Calculated properties

Compound	Symmetry	Case	Theory	Remark	Result
4H-SiC	-	Ni-on-Si substitution (Ni_Si), 4H polytype, charge 0, spin 1, on the hexagonal site of Si, about Cs symmetry, nucleus: C with 4 Si at 1.88 to 1.89 Å, 4.74 Å from the atom with the most spin, mean of 2 alike	r²SCAN on HSE06 geometries	-	net unpaired spin inside the atomic Voronoi polyhedron 0.021 electrons
β-Si3N4	-	B–B complex (B_Si–B_Si), charge -1, spin 1/2, about Cs symmetry, nucleus: Si with 4 N at 1.73 to 1.76 Å, 3.28 Å from the atom with the most spin, mean of 4 alike	DD-PBE0 on HSE06 geometries	-	net unpaired spin inside the atomic Voronoi polyhedron 0.000 electrons
Si	-	F–Sn complex (F_i–Sn_Si), charge 0, spin 1/2, about Cs symmetry, nucleus: Sn with 1 F at 2.20 Å and 3 Si at 2.51 Å, part of the defect and with the most spin	HSE	this charge is never the stable one; probably depends on the cell's size	net unpaired spin inside the atomic Voronoi polyhedron 0.169 electrons; PAW-sphere s spin population of the atom 0.025 electrons; p-projected spin magnetization within the atom's PAW sphere 0.078 electrons; d-orbital spin population in the atom's PAW sphere 0.008 electrons; f-electron spin density integrated over the atomic PAW sphere 0.001 electrons
α-Al2O3	R-3c	interstitial Fe, charge +1, spin 3/2, about Ci symmetry, nucleus: Fe with 6 O at 2.06 to 2.08 Å and 2 Al at 2.19 Å, part of the defect and with the most spin	r²SCAN on HSE06 geometries	-	net unpaired spin inside the atomic Voronoi polyhedron 2.747 electrons
quartz (SiO2)	No. 154	Ir-on-Si substitution (Ir_Si), charge +2, spin 1/2, about C2 symmetry, nucleus: Si with 4 O at 1.58 to 1.74 Å, 3.23 Å from the atom with the most spin, mean of 2 alike	PBEsol on HSE06 geometries	-	net unpaired spin inside the atomic Voronoi polyhedron 0.001 electrons
diamond (C)	-	substitutional Cu atom (Cu_C), charge -2, spin 1/2, about Cs symmetry, nucleus: C with 4 C at 1.49 to 1.56 Å, 2.6 Å from the atom with the most spin, mean of 3 alike	r²SCAN on HSE06 geometries	-	net unpaired spin inside the atomic Voronoi polyhedron -0.003 electrons
m-HfO2	-	Cu at an interstitial site (Cu_i), charge +2, spin 1/2, about Ci symmetry, nucleus: Hf with 7 O at 2.03 to 2.25 Å, 3.78 Å from the atom with the most spin, mean of 2 alike	DD-PBE0 on HSE06 geometries	-	net unpaired spin inside the atomic Voronoi polyhedron 0.002 electrons
Si2N2O	Cmc21	Cu on Si's site, charge -2, spin 1/2, about C1 symmetry, nucleus: Si with 1 O at 1.64 Å and 3 N at 1.65 to 1.74 Å, 2.93 Å from the atom with the most spin	DD-PBE0 on HSE06 geometries	-	net unpaired spin inside the atomic Voronoi polyhedron 0.003 electrons